formula	symmetry	theory	result
InGa7Sb8	F-43m	r²SCAN+rVV10	shear modulus 32 GPa; Young's modulus 81 GPa
gold scandium vanadium sulfide (Au8Sc7VS16)	C2/m, monoclinic	r²SCANh	volumetric mass density 5.70 g/cm3; energy above the convex hull of competing phases 24 meV per atom